Calculations on BaAu2GeSe4 (I222) with a photodiode's simulation (drift-diffusion, with HSE06's gap and carriers and r2SCAN+rVV10's spectrum) yield a quantum efficiency at 850 nm of 15 %.